Simulation summary

| Crystal | Space group | Case | Method | Mean separation of the defect's silicon atom from 4 neighbouring silicon atoms [Å] |
|---|---|---|---|---|
| 4H-silicon carbide | P63mc | Cl on the C site neighboring antisite Si on the C sublattice, 4H polytype, charge state +2, point group Cs | PBEsol at r2SCAN's lattice | 2.148 |